wurtzite mercury telluride, neutral tellurium-site vacancy (V_{Te}), Hg-rich environment, 36 atoms per supercell by PET-OMat-S (machine-learned potential) -> energy of formation 1.49 eV
lautite (CuAsS) [Pnma], (010) surface, 5.6 Å film by PBEsol -> mean nearest-neighbour (NN) spacing 2.192 angstrom, geometric slab thickness excluding atomic radii 4.059 angstrom, shortest nearest-neighbor distance 2.139 angstrom
beta-Sn3N4 [P63/m] by PBE (remark: without LO-TO splitting) -> highest-frequency Γ mode without LO–TO splitting 736 1/cm
InGaAl2O6 [R3], Ge substituting for Ga, 1 in 4 by PBE -> unit cell dimension a 5.102 angstrom, unit-cell edge length c 13.62 angstrom, average bond length at the dopant site (6 nearest neighbors) 2.000 angstrom, volumetric strain based on volume per atom 1.050 %